Calculated properties

Formula, Space group, Functional, Result
TaLiO2, P63/mmc, HISS, computed direct band gap 3.006 eV
RuMoHf2, P4/mmm, HSE, DOS within ~0.2 eV of EF 0.684 states/eV per atom; average Fermi velocity 5.761 10⁵ m/s